m-zirconium oxide, Cl(O)–Sr(Zr) complex, q = +3, 3-coordinate O site, point group C1
functional: r²SCAN
mean Cl–O distance over 2 neighbors of the defect Cl atom in a 72-site cell with one k-point: 1.681 Å
net spin magnetic moment: 0 Bohr magnetons

thermal ALD of ScSi on Sc/Si-terminated ScSi(010) (axes c < a < b) from ScCp3, then Si2Cl6, then H2, doses: 10 Pa for 2 s then 100 Pa for 10 s then 100 Pa for 10 s, with 5 s purges
functional: a mean-field microkinetic model on optB88-vdW//rev-vdW-DF2 (worse than guessing on published processes)
remark: this model missed its lab check; the model has no silicide that is richer in Si; the precursor already loosens a ligand as it lands; the model has no sink for the precursor's carbon, so any that stays limits growth; some by-products' volatility is assumed; no growth of ScSi, with solid SiC favoured; that may be false, as this functional puts deposition too far uphill
net Sc atom uptake per ALD cycle at 200 °C: 0.00 atoms/nm²
net Sc atom uptake per ALD cycle at 300 °C: 0.00 atoms/nm²

SiO2 on the polar faces of GaN, O vacancy with added H (charge -1; 0.9 Å into the amorphous SiO2 from the interface at the Ga face (0001) of GaN; nearest its centre are H at 0.0 Å, Ga at 1.5 Å and O at 2.5 Å) in a stack
functional: PBEsol on HSE06 geometries
remark: atoms' shifts narrowly missed their lab check; one small model of the interface; atoms move off their sites
initial-state shift in the 2p binding energy of one gallium atom caused by the defect centered 1.5 Å away: -1.35 eV
initial-state shift in the 1s binding energy of one oxygen atom caused by the defect centered 2.5 Å away: -0.45 eV
initial-state shift in the 1s binding energy of one oxygen atom caused by the defect centered 2.7 Å away: -0.38 eV
initial-state N 1s BE shift due to the defect for the atom with the lower of 2 distinct values 2.9 Å from its center: -0.92 eV
defect-induced N 1s BE shift without final-state effects (one atom 2.9 Å from the defect center, higher signed value of the 2 site types there): -0.73 eV
initial-state Si 2p BE shift due to the defect for the atom with the lower of 2 distinct values 2.9 Å from its center: -0.58 eV

elementary step HCOOH* → HCO* + OH* over Rh(111) at a (Cp) precoverage of 1.9 per nm², surface cell area 1.57 nm²
functional: rev-vdW-DF2
remark: not checked against measurements; an adsorbed state may be short-lived
ΔE of reaction with adsorbates at infinite separation: -0.17 eV

rearranged configuration of F- and NH-bearing amorphous Si₃N₄, recoil ejection of Si from the surface, silicon at a depth of 1.73 Å from the slab's highest atom, attached through 4 Si–N bonds, recoiling perpendicularly outward, 0 K, 1.16 nm² cell
functional: r²SCAN+rVV10 on r²SCAN geometries
remark: not checked against measurements; a learned potential made the glass
energy cost of removing a neutral silicon atom with all atomic positions fixed: 15.03 eV

surface step BH₃* + F* → BH₂* + HF* on an Ir(211) slab carrying 12.8 preadsorbed F atoms per nm², surface cell area 1.09 nm²
functional: optB88-vdW//rev-vdW-DF2
remark: the same calculation in rev-vdW-DF2 missed its lab check on clean surfaces' barriers; a bond is so stretched that an adsorbate may be little more than its pieces; the layer rearranges into a higher form than its reference, and a lower one may exist; an adsorbed state may be short-lived
reverse activation energy relative to the separately adsorbed products: 1.85 eV

hexagonal La2O3 in P-3m1, Fe on La's site, charge +3, spin 2, about C1 symmetry, nucleus: O with 5 La at 2.61 to 2.81 Å and 4 O at 2.87 to 2.95 Å, 3.43 Å from the atom with the most spin
functional: r²SCAN on HSE06 geometries
remark: this charge is never the stable one; a lower, rearranged state exists
¹⁷O NQCC: -14.7 MHz
Voronoi spin population of the atom: 0.841 electrons

a free-standing (101) film of 6 cation layers cut from anatase (I41/amd) TiO2, 2×1 cell, bare, doped with 2 Sm for Ti and 1 O vacancy per 39 Å² cell, dopants in the second cation layer
functional: PBEsol on r²SCAN+rVV10 geometries
remark: not checked against measurements
solution energy (taking up bixbyite Sm2O3 and giving off rutile TiO2): 0.687 eV per Sm
vacuum-level offset of the doped film minus that of the undoped film (dopant-side face relative to the opposite face): -0.54 eV

trinickel silicide (Ni₃Si) in Pm3̄m, No. 221, point defect W(Si)
functional: r²SCAN
remark: not checked against measurements
solution energy of W relative to bulk W and bulk Si: 1.79 eV

the reaction cyclo[CH(CH2CH3)CH2CH2CH2CH2]* → cyclo[C(CH2CH3)CH2CH2CH2CH2]* + H* on Co/Si-terminated CoSi2(110)
functional: harmonic transition-state theory on RPBE//rev-vdW-DF2
log₁₀(k_−1/s⁻¹), reverse step, per site with θ = 1 for each reacting adsorbate, T = 300 °C: 7.5
log10 of the fraction of gas-phase collisions with the surface that lead to reaction at 300 °C: -19.9

nickel monoaluminide (NiAl) in Pm3̄m, No. 221, vacancy-assisted silicon migration, begun from Si on an Ni site and an Ni vacancy, lowest pair configuration with Si relocated to an Al site
functional: RPBE on r²SCAN geometries
remark: not checked against measurements; the host rearranges differently round the pair and the lone vacancy
vacancy–solute binding energy, positive for attraction: 0.13 eV

Mn at a Σ = 13 (314̄0)[0001] symmetric tilt GB in hexagonal close-packed Ru, 1 solute atom per 0.83 nm²
functional: r²SCAN
remark: not checked against measurements; the host has moments that may be an artifact
E_seg^FS (substitutional site in bulk Ru → most stable site on either fracture surface, negative = bound): -1.12 eV